First-principles data

crystal & symmetry & case & experiment & functional & remark & result \\
\hline
Ru3Rh2CoAl6(001) slab & Immm & 12.5 Å film & - & PBEsol & - & density of states within about 0.2 eV of the Fermi level 0.553 states/eV per atom \\
AgCu4(001) slab & C2/m & 8.2 Å film & - & MACE-MPA-0 (machine-learned potential) & - & surface energy 1.42 J/m² \\
TaNi6In & P4/mmm & neutral In-on-Ta antisite defect, 32-atom cell, from the pure elements & - & HSE06 & doubtful: it includes the strain energy of another functional's geometry & defect formation energy 1.38 eV \\
Ba3Au2Ge4 & - & (001)-oriented slab, about 9 Å thick (on the ordered crystal's own axes), with Ca for the outermost Ba & - & PBEsol & - & density of states within about 0.2 eV of the Fermi level 0.689 states/eV per atom \\
La8Bi4SbTe3 & R-3m & - & - & r2SCAN & - & lattice constant a 9.325 Å; lattice constant c 22.79 Å \\
Y2FeCo3(10-10) slab & P63/mmc & 8.8 Å film & - & HISS & doubtful: the cells may be in different spin or electronic states, so their differences needn't come from the stated change & work function 2.90 eV \\
Ca2Br3Cl & Pm & Ca-site Ag (next to 5 Br and 1 Cl), 1 in 8 & - & r2SCAN & - & substitution energy 6.54 eV \\
La3Pd2NiSn3 & P31m & Sn-site Sb, 1 in 9 & - & PBEsol & - & substitution energy 0.00 eV \\
LaCN2F & - & (110) film, about 13 Å thick (on the ordered crystal's own axes), with H for the outermost F & - & r2SCAN & - & ionization potential 5.47 eV \\
MgAu4CuAl2 & R-3m & neutral O interstitial, 32-atom cell, from the pure elements & - & r2SCAN & - & defect formation energy -2.36 eV \\
Ag9PdCu6 & R3m & middle pair & - & PBEsol & - & interaction energy of the pair (negative for attraction) 0.009 eV \\
fergusonite YNbO4 & - & Nb-site Lu, 1 in 4 & undoped YNbO4 (C2/c): optical gap 4.3 eV (luminescence excitation spectrum) & DD-r2SCANH & - & theoretical widest gap near the Fermi level 2.888 eV; theoretical gap between filled and empty levels 2.834 eV; net spin moment of the cell 2 μB; largest spin moment on one atom 0.618 μB \\
Pb4SnS4Se & Cm & neutral native S interstitial, 30-atom cell, from the pure elements & - & PBEsol & - & defect formation energy 1.43 eV \\
Ga2AlAs3 & F222 & - & - & GFN1-xTB (tight binding) & - & volume 18.9 Å³ per atom \\
ScPt2Zn(100) slab & I-4m2 & 5.7 Å film & - & HSE06 & - & theoretical band gap 0.00 eV \\
Co2Ti3Ge4 & C2/m & - & - & r2SCAN & - & lattice constant a 9.909 Å; lattice constant b 3.856 Å; lattice constant c 7.385 Å; density 6.974 g/cm³; mean distance to the nearest neighbour 2.390 Å; β of the conventional cell 111.3 ° \\